{"compound": "[Pb(C2H3O2)(H2O)3]⁺(aq)", "system": "roughly square pyramidal, singlet, ligand bound by 2 carboxyl O; ligand, in any protonation state: acetate", "method": "B3LYP-D4/C-PCM with no outer waters", "shortest distance from Pb to a coordinated carboxyl O atom [Å]": 2.439, "longest Pb–O(carboxyl) bond length [Å]": 2.615, "shortest Pb–O(water) distance [Å]": 2.581, "length of the longest lead–water bond [Å]": 2.620}
{"compound": "[Pb(C2O4)(H2O)2](aq)", "system": "distorted seesaw, singlet, ligand bound by 2 carboxyl O; ligand, in any protonation state: oxalate", "method": "B3LYP-D4/C-PCM with no outer waters", "shortest distance from Pb to a coordinated carboxyl O atom [Å]": 2.362, "longest Pb–O(carboxyl) bond length [Å]": 2.417, "shortest Pb–O(water) distance [Å]": 2.503, "length of the longest lead–water bond [Å]": 2.648}